Simulation summary

- hydroxylated MgO(111), with 13.1 bridging OH per nm², band of the symmetric Hf-Cl stretch of Cl bonded to Hf (mixed with the motion of the slab's own bonds; one mode per cell) at the reacting site after the step O-H* + HfCl4 → O-HfCl3* + HCl, 0.9 nm² cell: rev-vdW-DF2 (remark: the product may have lower forms) mean length of the stretching bonds 2.418 Å